Calculated properties

O vacancy near an interface of the HfO$_{2}$/SiO$_{2}$/Si(001) stack, second SiO$_{2}$/HfO$_{2}$ interface (3), 2.3 Å into the amorphous SiO$_{2}$, at a site bonded to 2 Si by r²SCAN (remark: one site in one model; a metastable level in HSE06; includes a wider rearrangement of the stack; not converged with the cell's size; the same calculation in HSE06 missed its lab check) → Fermi energy relative to the Si VBM at which charge states +2 and +1 are equally stable 0.51 eV
Si vacancy near the SiO$_{2}$/Si(111) interface, 0.7 Å inside Si, measured from interface 2, 1 O + 3 Si bonded by r²SCAN (remark: one site in one model; one charge is only metastable; not converged with the cell's size; the same calculation in HSE06 missed its lab check) → Fermi energy relative to the Si VBM at which charge states +1 and 0 are equally stable -1.13 eV